Simulation summary

crystal  symmetry  theory  HSE06 Eg(ε∥ = +1%) − Eg(ε∥ = 0) [meV]
zinc beryllium selenide (Zn2BeSe3)  Cmc21  HSE06, on r2SCAN+rVV10's cells  -27